Q: What does HSE06 hybrid DFT give for KTl2AgH4 [Imm2]?
A: The average bond length from K to its 3 closest atoms is 2.807 Å.